Computed values

With DFT (PBEsol), we obtain for Co at the (11-24)[1-100] symmetric tilt grain boundary in hcp Ru (substituting for Ru, 1.55 solute atoms per nm²) (remark: the functionals differ on the solute's moment) a Co impurity moment of 0.00 μ_B.
With r2SCAN meta-GGA, we obtain for Co substituting for Ru at the Σ3 (112)[1-10] symmetric tilt grain boundary in CsCl-type RuAl (1.15 solute atoms per nm²) (remark: the functionals differ on the solute's moment) a Co impurity moment of 1.72 μ_B.
With DFT-LDA, we obtain for fcc Cu Σ5 (210)[001] symmetric tilt grain boundary with Co segregant (taking the place of copper atoms, 1.17 solute atoms per square nanometre) (remark: the solute's site lies off the boundary plane) a Co impurity moment of 1.21 μ_B.
With DFT-LDA, we obtain for Co substituting for Al at the Σ3 (112)[1-10] symmetric tilt grain boundary in CsCl-type NiAl (number of solute atoms per unit GB area = 1.24 nm⁻²) a Co impurity moment of 1.06 μ_B.